DFT (r2SCAN) predicts that tetragonal ordered Cd0.5Zn0.5Se2C2N2 (I-4) has an elastic stiffness C11 of 25.6 GPa, an elastic stiffness C12 of 7.6 GPa, an elastic stiffness C13 of 7.8 GPa, an elastic stiffness C33 of 7.5 GPa, an elastic stiffness C44 of 5.1 GPa and an elastic stiffness C66 of 2.8 GPa.